Relaxed structures from a DFT study of the ligand transfer F* + AlCl(CH3)2 → Cl* + AlF(CH3)2, which hands Cl to a top Al atom (originally bonded to 6 F; already with 1 Cl in place of as many F) on α-AlF3(01-12) at its sixfold site

They can include metastable forms and reference structures, such as a clean host or a free molecule. Learned potentials proposed many of the starting structures, and made any amorphous part.

A slab (Al49C2Cl2F143H6), relaxed in r2SCAN+rVV10 with the first 56 atoms held:
202
Lattice="13.872 0 0 0.5614 13.8607 0 0 0 27.5" pbc="T T F"
F 6.68 0.451 6
F 13.616 0.451 6.001
F 3.353 3.916 6
F 10.285 3.914 6.001
F 6.958 7.379 6.001
F 13.898 7.383 6
F 3.633 10.847 6
F 10.57 10.849 6
F 1.965 0.369 7.363
F 8.901 0.369 7.363
F 3.991 1.794 7.396
F 10.927 1.794 7.397
F 5.574 3.834 7.363
F 12.509 3.834 7.362
F 0.663 5.26 7.395
F 7.6 5.259 7.396
F 2.246 7.3 7.363
F 9.181 7.299 7.362
F 4.272 8.725 7.396
F 11.207 8.725 7.395
F 5.854 10.765 7.363
F 12.791 10.765 7.363
F 0.944 12.19 7.396
F 7.88 12.19 7.396
Al 0.153 0.141 7.579
Al 7.089 0.141 7.579
Al 3.762 3.606 7.579
Al 10.697 3.606 7.58
Al 0.434 7.072 7.579
Al 7.37 7.071 7.579
Al 4.042 10.536 7.579
Al 10.978 10.537 7.579
Al 3.605 0.18 7.966
Al 10.541 0.18 7.967
Al 0.277 3.646 7.966
Al 7.214 3.645 7.967
Al 3.886 7.111 7.966
Al 10.822 7.111 7.965
Al 0.559 10.576 7.966
Al 7.494 10.576 7.966
F 6.93 1.913 8.076
F 13.866 1.913 8.076
F 2.002 3.298 8.083
F 8.938 3.297 8.086
F 3.603 5.378 8.076
F 10.539 5.378 8.075
F 5.611 6.763 8.085
F 12.546 6.763 8.082
F 7.211 8.843 8.075
F 14.147 8.843 8.077
F 2.283 10.227 8.084
F 9.219 10.228 8.083
F 3.883 12.308 8.076
F 10.819 12.308 8.077
F 5.891 13.693 8.084
F 12.827 13.693 8.084
F 4.139 3.341 9.424
F 11.076 3.335 9.418
F 0.814 6.799 9.422
F 7.749 6.803 9.423
F 4.423 10.268 9.418
F 1.096 13.735 9.421
F 8.026 13.738 9.424
F 11.334 10.287 9.466
F 3.291 0.608 9.614
F 10.228 0.588 9.618
F 6.899 4.072 9.615
F 13.836 4.071 9.615
F 3.575 7.533 9.616
F 10.5 7.538 9.608
F 7.204 11.004 9.617
F 14.123 10.998 9.615
F 5.453 0.604 10.876
F 12.393 0.596 10.865
F 0.667 2.018 10.879
F 7.6 2.02 10.88
F 2.129 4.066 10.879
F 9.064 4.066 10.879
F 4.276 5.483 10.883
F 11.212 5.475 10.859
F 5.742 7.53 10.885
F 12.675 7.517 10.873
F 0.962 8.937 10.875
F 7.89 8.945 10.88
F 2.415 10.994 10.869
F 4.556 12.415 10.875
F 11.49 12.401 10.947
F 9.357 10.994 10.957
Al 0.269 0.274 11.138
Al 7.205 0.279 11.142
Al 3.88 3.743 11.14
Al 10.816 3.738 11.132
Al 0.558 7.206 11.137
Al 7.493 7.209 11.138
Al 4.163 10.674 11.133
Al 11.109 10.661 11.234
Al 3.741 0.282 11.35
Al 0.416 3.744 11.349
Al 7.349 3.747 11.349
Al 10.959 7.201 11.323
Al 10.679 0.276 11.353
Al 4.026 7.212 11.351
Al 0.704 10.67 11.35
Al 7.634 10.679 11.354
F 3.491 2.046 11.615
F 10.426 2.047 11.602
F 5.596 3.425 11.613
F 12.533 3.423 11.61
F 7.101 5.511 11.614
F 14.039 5.508 11.616
F 2.273 6.883 11.618
F 9.21 6.873 11.61
F 10.714 8.94 11.633
F 3.775 8.974 11.613
F 5.877 10.349 11.592
F 12.84 10.32 11.61
F 7.373 12.444 11.614
F 14.323 12.435 11.613
F 2.549 13.82 11.61
F 9.481 13.826 11.614
F 6.887 0.752 12.876
F 13.836 0.755 12.87
F 3.575 4.21 12.878
F 10.515 4.218 12.87
F 7.21 7.673 12.881
F 14.107 7.67 12.879
F 3.864 11.14 12.867
F 11.343 6.88 13.049
F 10.877 11.031 12.994
F 4.127 0.01 13.07
F 11.091 0.044 13.057
F 0.807 3.479 13.071
F 7.732 3.472 13.07
F 4.425 6.939 13.069
F 1.114 10.382 13.06
F 7.978 10.4 13.068
F 2.116 0.644 14.428
F 9.051 0.683 14.357
F 4.26 2.148 14.409
F 11.219 2.141 14.371
F 5.724 4.1 14.442
F 12.664 4.108 14.411
F 0.946 5.617 14.419
F 7.874 5.611 14.387
F 2.409 7.576 14.395
F 11.469 8.987 14.429
F 4.573 9.073 14.41
F 12.986 11.019 14.409
F 6.003 11.05 14.408
F 1.229 12.545 14.356
F 8.158 12.558 14.422
Al 0.372 0.412 14.517
Al 7.314 0.43 14.523
Al 3.979 3.882 14.528
Al 10.926 3.864 14.512
Al 7.577 7.342 14.534
Al 0.672 7.355 14.522
F 9.343 7.54 14.532
Al 4.269 10.813 14.516
Al 11.128 7.28 14.825
Al 11.246 10.768 14.768
Al 3.881 0.397 14.914
Al 10.807 0.405 14.889
Al 0.556 3.861 14.912
Al 7.493 3.865 14.909
Al 4.165 7.333 14.907
Al 0.849 10.804 14.898
Al 7.762 10.803 14.896
F 9.511 10.448 15.037
F 11.02 12.518 15.036
F 5.683 0.104 15.093
F 12.616 0.087 15.091
F 0.24 2.064 15.126
F 7.184 2.073 15.144
F 2.352 3.56 15.104
F 9.298 3.566 15.074
F 3.846 5.531 15.124
F 10.805 5.518 15.138
F 5.958 7.001 15.105
F 12.905 7.006 15.103
F 7.435 8.984 15.126
F 2.65 10.464 15.065
F 4.13 12.459 15.128
F 0.536 8.987 15.151
F 3.601 0.822 16.496
F 0.248 4.293 16.489
F 7.244 4.32 16.489
F 10.878 7.603 16.532
F 3.862 7.748 16.486
F 7.457 11.205 16.483
F 0.687 11.278 16.481
Cl 10.422 0.978 16.923
Cl 11.67 10.502 17.019
H 8.421 9.418 17.762
Al 10.854 8.614 18.06
H 8.487 7.824 18.535
C 8.975 8.804 18.476
H 12.838 7.138 18.686
C 12.299 7.958 19.171
H 13.036 8.734 19.393
H 8.832 9.272 19.455
H 11.937 7.575 20.128

A slab (Al49C2Cl2F143H6), relaxed in r2SCAN+rVV10 with the first 56 atoms held:
202
Lattice="13.872 0 0 0.5614 13.8607 0 0 0 27.5" pbc="T T F"
F 6.68 0.451 6
F 13.616 0.451 6.001
F 3.353 3.916 6
F 10.285 3.914 6.001
F 6.958 7.379 6.001
F 13.898 7.383 6
F 3.633 10.847 6
F 10.57 10.849 6
F 1.965 0.369 7.363
F 8.901 0.369 7.363
F 3.991 1.794 7.396
F 10.927 1.794 7.397
F 5.574 3.834 7.363
F 12.509 3.834 7.362
F 0.663 5.26 7.395
F 7.6 5.259 7.396
F 2.246 7.3 7.363
F 9.181 7.299 7.362
F 4.272 8.725 7.396
F 11.207 8.725 7.395
F 5.854 10.765 7.363
F 12.791 10.765 7.363
F 0.944 12.19 7.396
F 7.88 12.19 7.396
Al 0.153 0.141 7.579
Al 7.089 0.141 7.579
Al 3.762 3.606 7.579
Al 10.697 3.606 7.58
Al 0.434 7.072 7.579
Al 7.37 7.071 7.579
Al 4.042 10.536 7.579
Al 10.978 10.537 7.579
Al 3.605 0.18 7.966
Al 10.541 0.18 7.967
Al 0.277 3.646 7.966
Al 7.214 3.645 7.967
Al 3.886 7.111 7.966
Al 10.822 7.111 7.965
Al 0.559 10.576 7.966
Al 7.494 10.576 7.966
F 6.93 1.913 8.076
F 13.866 1.913 8.076
F 2.002 3.298 8.083
F 8.938 3.297 8.086
F 3.603 5.378 8.076
F 10.539 5.378 8.075
F 5.611 6.763 8.085
F 12.546 6.763 8.082
F 7.211 8.843 8.075
F 14.147 8.843 8.077
F 2.283 10.227 8.084
F 9.219 10.228 8.083
F 3.883 12.308 8.076
F 10.819 12.308 8.077
F 5.891 13.693 8.084
F 12.827 13.693 8.084
F 4.142 3.336 9.421
F 11.074 3.343 9.425
F 0.813 6.804 9.417
F 7.746 6.806 9.425
F 4.423 10.265 9.422
F 11.353 10.27 9.422
F 8.034 13.733 9.417
F 1.076 13.758 9.467
F 3.287 0.615 9.606
F 10.25 0.608 9.618
F 13.837 4.049 9.618
F 6.897 4.071 9.615
F 3.574 7.531 9.616
F 10.504 7.535 9.613
F 7.182 10.999 9.616
F 14.12 10.994 9.617
F 5.462 0.6 10.85
F 7.602 2.018 10.882
F 2.131 4.059 10.87
F 9.06 4.068 10.875
F 4.274 5.476 10.888
F 11.207 5.485 10.881
F 5.736 7.525 10.881
F 12.669 7.533 10.872
F 0.951 8.941 10.876
F 7.883 8.948 10.887
F 2.415 10.985 10.881
F 9.344 10.996 10.882
F 4.573 12.407 10.869
F 11.493 12.412 10.88
F 12.406 0.606 10.958
F 0.671 2.009 10.954
Al 7.211 0.277 11.13
Al 3.878 3.738 11.135
Al 10.814 3.745 11.143
Al 0.55 7.207 11.133
Al 7.488 7.208 11.142
Al 4.163 10.668 11.137
Al 11.1 10.674 11.139
Al 0.284 0.268 11.236
Al 3.75 0.278 11.316
Al 7.35 3.748 11.349
Al 10.957 7.213 11.349
Al 10.684 0.283 11.357
Al 0.413 3.745 11.355
Al 4.021 7.206 11.352
Al 0.697 10.668 11.355
Al 7.633 10.677 11.352
F 3.503 2.036 11.613
F 10.418 2.049 11.613
F 5.596 3.42 11.61
F 12.528 3.431 11.619
F 7.098 5.51 11.617
F 14.031 5.513 11.592
F 2.269 6.883 11.609
F 9.202 6.888 11.613
F 3.777 8.969 11.617
F 10.703 8.975 11.61
F 5.88 10.348 11.612
F 12.812 10.341 11.609
F 7.378 12.441 11.612
F 14.321 12.416 11.628
F 2.587 13.789 11.615
F 9.482 13.818 11.598
F 6.884 0.739 12.87
F 3.571 4.179 12.882
F 10.492 4.218 12.876
F 7.178 7.674 12.881
F 14.113 7.662 12.868
F 3.867 11.137 12.874
F 10.788 11.133 12.876
F 4.187 0.028 13.037
F 0.073 0.645 12.996
F 11.036 0.002 13.066
F 0.821 3.538 13.063
F 7.734 3.475 13.07
F 4.413 6.922 13.07
F 11.341 6.941 13.069
F 1.082 10.376 13.071
F 8.012 10.412 13.078
F 2.188 0.67 14.446
F 9.052 0.654 14.358
F 11.185 2.159 14.393
F 5.715 4.096 14.398
F 12.641 4.152 14.41
F 0.95 5.619 14.425
F 7.861 5.612 14.427
F 2.401 7.568 14.405
F 9.326 7.571 14.421
F 4.562 9.064 14.382
F 11.477 9.077 14.404
F 6.002 11.033 14.443
F 12.937 11.035 14.438
F 1.243 12.491 14.432
F 8.157 12.545 14.418
Al 7.325 0.419 14.512
F 4.278 2.14 14.539
Al 3.974 3.897 14.534
Al 10.907 3.895 14.526
Al 0.652 7.345 14.517
Al 7.586 7.352 14.53
Al 4.262 10.791 14.523
Al 11.198 10.814 14.526
Al 0.42 0.377 14.775
Al 3.91 0.372 14.813
Al 10.805 0.409 14.901
Al 0.533 3.877 14.898
Al 7.481 3.864 14.91
Al 4.159 7.335 14.906
Al 11.096 7.334 14.912
Al 0.835 10.784 14.917
Al 7.774 10.794 14.921
F 12.554 0.073 15.041
F 0.189 2.128 15.011
F 5.684 0.086 15.093
F 7.173 2.056 15.123
F 2.355 3.558 15.107
F 9.273 3.572 15.094
F 3.856 5.535 15.143
F 10.764 5.54 15.137
F 5.959 7.026 15.101
F 12.893 7.016 15.086
F 0.523 8.979 15.115
F 7.458 8.998 15.141
F 2.648 10.459 15.094
F 9.568 10.481 15.102
F 4.129 12.472 15.068
F 11.034 12.463 15.114
F 3.694 0.672 16.537
F 0.273 4.282 16.491
F 7.15 4.254 16.492
F 3.872 7.773 16.483
F 10.81 7.764 16.491
F 0.547 11.093 16.523
F 7.477 11.236 16.499
Cl 10.371 0.942 16.934
Cl 0.739 0.188 17.058
H 3.154 11.314 17.43
H 4.874 11.732 17.66
C 3.854 11.915 18.018
Al 3.389 13.804 17.985
H 2.617 2.246 19.05
H 3.812 11.512 19.033
C 2.984 1.27 19.38
H 4.023 1.402 19.697
H 2.412 1.001 20.271

A slab (Al49C2Cl2F143H6), relaxed in r2SCAN+rVV10 with the first 56 atoms held:
202
Lattice="13.872 0 0 0.5614 13.8607 0 0 0 27.5" pbc="T T F"
F 6.68 0.451 6
F 13.616 0.451 6.001
F 3.353 3.916 6
F 10.285 3.914 6.001
F 6.958 7.379 6.001
F 13.898 7.383 6
F 3.633 10.847 6
F 10.57 10.849 6
F 1.965 0.369 7.363
F 8.901 0.369 7.363
F 3.991 1.794 7.396
F 10.927 1.794 7.397
F 5.574 3.834 7.363
F 12.509 3.834 7.362
F 0.663 5.26 7.395
F 7.6 5.259 7.396
F 2.246 7.3 7.363
F 9.181 7.299 7.362
F 4.272 8.725 7.396
F 11.207 8.725 7.395
F 5.854 10.765 7.363
F 12.791 10.765 7.363
F 0.944 12.19 7.396
F 7.88 12.19 7.396
Al 0.153 0.141 7.579
Al 7.089 0.141 7.579
Al 3.762 3.606 7.579
Al 10.697 3.606 7.58
Al 0.434 7.072 7.579
Al 7.37 7.071 7.579
Al 4.042 10.536 7.579
Al 10.978 10.537 7.579
Al 3.605 0.18 7.966
Al 10.541 0.18 7.967
Al 0.277 3.646 7.966
Al 7.214 3.645 7.967
Al 3.886 7.111 7.966
Al 10.822 7.111 7.965
Al 0.559 10.576 7.966
Al 7.494 10.576 7.966
F 6.93 1.913 8.076
F 13.866 1.913 8.076
F 2.002 3.298 8.083
F 8.938 3.297 8.086
F 3.603 5.378 8.076
F 10.539 5.378 8.075
F 5.611 6.763 8.085
F 12.546 6.763 8.082
F 7.211 8.843 8.075
F 14.147 8.843 8.077
F 2.283 10.227 8.084
F 9.219 10.228 8.083
F 3.883 12.308 8.076
F 10.819 12.308 8.077
F 5.891 13.693 8.084
F 12.827 13.693 8.084
F 4.136 3.341 9.425
F 11.077 3.338 9.418
F 0.814 6.8 9.422
F 7.745 6.807 9.424
F 4.427 10.268 9.417
F 1.098 13.731 9.42
F 8.026 13.738 9.425
F 11.338 10.292 9.466
F 3.289 0.607 9.614
F 10.227 0.585 9.618
F 6.895 4.069 9.615
F 13.838 4.067 9.616
F 3.573 7.534 9.616
F 10.512 7.529 9.615
F 7.204 11.001 9.619
F 14.111 11.012 9.606
F 2.416 10.997 10.848
F 5.452 0.603 10.874
F 12.395 0.593 10.865
F 0.667 2.012 10.886
F 7.598 2.019 10.884
F 2.127 4.061 10.882
F 9.061 4.067 10.874
F 4.274 5.483 10.887
F 11.214 5.476 10.873
F 5.735 7.53 10.883
F 12.679 7.521 10.878
F 0.965 8.942 10.869
F 7.885 8.948 10.885
F 4.555 12.414 10.88
F 11.495 12.403 10.948
F 9.358 11 10.961
Al 0.27 0.273 11.133
Al 7.205 0.279 11.143
Al 3.879 3.743 11.142
Al 10.814 3.741 11.134
Al 0.554 7.204 11.137
Al 7.491 7.209 11.142
Al 4.165 10.673 11.129
Al 11.109 10.663 11.235
Al 3.743 0.283 11.348
Al 0.703 10.674 11.315
Al 10.677 0.278 11.353
Al 0.413 3.742 11.352
Al 7.349 3.748 11.351
Al 4.024 7.212 11.352
Al 10.961 7.202 11.353
Al 7.636 10.679 11.36
F 3.49 2.044 11.618
F 10.424 2.046 11.593
F 5.593 3.423 11.613
F 12.533 3.417 11.609
F 7.095 5.51 11.612
F 14.041 5.505 11.618
F 2.271 6.884 11.612
F 9.205 6.876 11.609
F 10.714 8.95 11.628
F 3.769 8.977 11.612
F 12.851 10.325 11.614
F 5.873 10.353 11.601
F 7.37 12.444 11.613
F 14.33 12.433 11.613
F 2.55 13.816 11.61
F 9.481 13.824 11.616
F 6.88 0.747 12.878
F 13.834 0.721 12.877
F 3.569 4.208 12.882
F 10.508 4.2 12.868
F 7.177 7.668 12.878
F 14.129 7.673 12.875
F 3.84 11.138 12.868
F 1.144 10.421 13.034
F 10.898 11.044 12.994
F 4.13 0.009 13.07
F 11.09 0.06 13.057
F 0.803 3.459 13.071
F 7.73 3.477 13.071
F 4.4 6.945 13.077
F 11.354 6.907 13.066
F 7.981 10.404 13.074
F 2.109 0.637 14.392
F 9.042 0.688 14.372
F 4.254 2.147 14.428
F 11.209 2.146 14.39
F 5.717 4.104 14.425
F 12.663 4.095 14.412
F 0.947 5.6 14.39
F 7.866 5.612 14.413
F 2.391 7.568 14.446
F 9.33 7.568 14.416
F 11.512 9.025 14.418
F 4.541 9.078 14.411
F 6.001 11.047 14.403
F 13.015 11.069 14.436
F 8.146 12.56 14.429
Al 0.369 0.435 14.526
Al 7.303 0.428 14.527
Al 3.977 3.886 14.531
Al 10.915 3.879 14.519
Al 0.651 7.33 14.526
Al 7.59 7.351 14.529
Al 4.276 10.814 14.509
F 1.233 12.54 14.519
Al 0.864 10.773 14.807
Al 11.249 10.768 14.771
Al 3.875 0.399 14.908
Al 10.794 0.416 14.891
Al 0.549 3.869 14.911
Al 7.487 3.868 14.915
Al 4.164 7.329 14.921
Al 11.096 7.32 14.908
Al 7.768 10.797 14.911
F 9.52 10.466 15.047
F 11.02 12.527 15.012
F 5.668 0.104 15.104
F 12.615 0.093 15.093
F 0.247 2.067 15.144
F 7.165 2.071 15.137
F 2.349 3.561 15.103
F 9.284 3.555 15.08
F 3.847 5.532 15.142
F 10.789 5.515 15.111
F 5.956 7.017 15.098
F 12.911 7.003 15.105
F 0.52 9.014 15.072
F 7.434 8.99 15.132
F 2.635 10.484 15.093
F 4.119 12.454 15.121
F 3.54 0.788 16.49
F 0.257 4.3 16.489
F 7.198 4.288 16.496
F 10.792 7.634 16.51
F 3.87 7.772 16.499
F 0.65 11.102 16.525
F 7.439 11.209 16.489
Cl 10.445 0.95 16.941
Cl 11.588 10.56 17.051
H 13.533 7.857 17.51
H 1.366 8.367 17.64
C 0.357 8.509 18.046
Al 13.68 10.375 17.988
H 13.409 12.687 19.014
H 0.392 8.135 19.073
C 13.788 11.724 19.366
H 0.945 11.878 19.703
H 13.202 11.456 20.249

A slab (Al48Cl2F142), relaxed in r2SCAN+rVV10 with the first 56 atoms held:
192
Lattice="13.872 0 0 0.5614 13.8607 0 0 0 27.5" pbc="T T F"
F 6.68 0.451 6
F 13.616 0.451 6.001
F 3.353 3.916 6
F 10.285 3.914 6.001
F 6.958 7.379 6.001
F 13.898 7.383 6
F 3.633 10.847 6
F 10.57 10.849 6
F 1.965 0.369 7.363
F 8.901 0.369 7.363
F 3.991 1.794 7.396
F 10.927 1.794 7.397
F 5.574 3.834 7.363
F 12.509 3.834 7.362
F 0.663 5.26 7.395
F 7.6 5.259 7.396
F 2.246 7.3 7.363
F 9.181 7.299 7.362
F 4.272 8.725 7.396
F 11.207 8.725 7.395
F 5.854 10.765 7.363
F 12.791 10.765 7.363
F 0.944 12.19 7.396
F 7.88 12.19 7.396
Al 0.153 0.141 7.579
Al 7.089 0.141 7.579
Al 3.762 3.606 7.579
Al 10.697 3.606 7.58
Al 0.434 7.072 7.579
Al 7.37 7.071 7.579
Al 4.042 10.536 7.579
Al 10.978 10.537 7.579
Al 3.605 0.18 7.966
Al 10.541 0.18 7.967
Al 0.277 3.646 7.966
Al 7.214 3.645 7.967
Al 3.886 7.111 7.966
Al 10.822 7.111 7.965
Al 0.559 10.576 7.966
Al 7.494 10.576 7.966
F 6.93 1.913 8.076
F 13.866 1.913 8.076
F 2.002 3.298 8.083
F 8.938 3.297 8.086
F 3.603 5.378 8.076
F 10.539 5.378 8.075
F 5.611 6.763 8.085
F 12.546 6.763 8.082
F 7.211 8.843 8.075
F 14.147 8.843 8.077
F 2.283 10.227 8.084
F 9.219 10.228 8.083
F 3.883 12.308 8.076
F 10.819 12.308 8.077
F 5.891 13.693 8.084
F 12.827 13.693 8.084
F 4.139 3.339 9.424
F 11.076 3.34 9.425
F 0.812 6.804 9.423
F 7.748 6.805 9.424
F 4.42 10.27 9.424
F 11.356 10.268 9.423
F 1.093 13.736 9.424
F 8.028 13.735 9.424
F 3.296 0.603 9.616
F 10.231 0.603 9.616
F 6.903 4.068 9.617
F 13.84 4.068 9.616
F 3.575 7.533 9.616
F 10.511 7.533 9.616
F 7.184 10.997 9.616
F 14.12 10.998 9.616
F 5.459 0.596 10.882
F 12.395 0.597 10.88
F 0.671 2.015 10.883
F 7.604 2.014 10.884
F 2.131 4.062 10.882
F 9.067 4.062 10.883
F 4.276 5.479 10.884
F 11.214 5.48 10.882
F 5.739 7.527 10.879
F 12.675 7.527 10.879
F 0.949 8.944 10.882
F 7.886 8.945 10.884
F 2.412 10.991 10.881
F 9.348 10.992 10.88
F 4.56 12.41 10.882
F 11.493 12.409 10.88
Al 0.275 0.276 11.142
Al 7.21 0.275 11.142
Al 3.882 3.74 11.142
Al 10.819 3.741 11.143
Al 0.555 7.205 11.141
Al 7.491 7.206 11.142
Al 4.164 10.671 11.141
Al 11.099 10.671 11.14
Al 3.746 0.278 11.354
Al 10.681 0.278 11.352
Al 0.418 3.743 11.354
Al 7.353 3.743 11.353
Al 4.026 7.208 11.352
Al 10.962 7.208 11.352
Al 0.698 10.673 11.353
Al 7.635 10.674 11.353
F 3.495 2.041 11.616
F 10.431 2.041 11.614
F 5.599 3.419 11.611
F 12.537 3.419 11.612
F 7.103 5.507 11.615
F 14.04 5.507 11.615
F 2.272 6.885 11.611
F 9.208 6.885 11.612
F 3.777 8.972 11.616
F 10.712 8.972 11.614
F 5.882 10.349 11.612
F 12.816 10.349 11.609
F 7.384 12.436 11.615
F 14.321 12.437 11.614
F 2.554 13.813 11.611
F 9.488 13.814 11.608
F 6.904 0.737 12.881
F 13.849 0.743 12.877
F 3.577 4.202 12.881
F 10.518 4.208 12.879
F 7.184 7.67 12.879
F 14.12 7.667 12.878
F 3.861 11.137 12.877
F 10.793 11.134 12.878
F 4.133 0.004 13.074
F 0.806 3.474 13.075
F 7.739 3.47 13.071
F 4.418 6.935 13.07
F 11.351 6.937 13.071
F 1.086 10.393 13.069
F 8.027 10.402 13.072
F 11.632 13.859 13.066
F 2.121 0.616 14.432
F 9.063 0.626 14.394
F 4.263 2.137 14.416
F 11.196 2.134 14.374
F 5.727 4.088 14.423
F 12.664 4.083 14.43
F 0.936 5.605 14.425
F 7.868 5.605 14.408
F 2.4 7.559 14.408
F 9.336 7.555 14.42
F 4.548 9.071 14.409
F 11.482 9.071 14.409
F 6.013 11.023 14.418
F 12.95 11.019 14.403
F 1.214 12.528 14.374
F 8.161 12.536 14.414
Al 0.38 0.408 14.528
Al 7.316 0.411 14.531
Al 3.985 3.875 14.531
Al 10.922 3.875 14.531
Al 0.659 7.342 14.528
Al 7.593 7.342 14.529
Al 4.271 10.807 14.525
Al 11.203 10.806 14.528
Al 3.888 0.39 14.922
Al 10.817 0.403 14.915
Al 0.556 3.855 14.924
Al 7.492 3.86 14.915
Al 4.164 7.324 14.912
Al 11.1 7.324 14.916
Al 0.837 10.796 14.918
Al 7.776 10.791 14.917
F 5.688 0.087 15.098
F 12.615 0.09 15.073
F 0.254 2.052 15.132
F 7.195 2.056 15.133
F 2.357 3.553 15.103
F 9.292 3.56 15.087
F 3.86 5.524 15.13
F 10.801 5.524 15.133
F 5.964 7.023 15.102
F 12.902 7.027 15.099
F 0.537 8.994 15.129
F 7.472 8.989 15.132
F 2.635 10.484 15.081
F 9.577 10.489 15.101
F 4.143 12.448 15.135
F 11.082 12.459 15.122
F 3.599 0.809 16.502
F 0.265 4.269 16.504
F 7.205 4.284 16.494
F 10.809 7.749 16.494
F 3.861 7.753 16.487
F 7.479 11.212 16.495
Cl 10.454 0.963 16.946
Cl 0.482 11.363 16.95
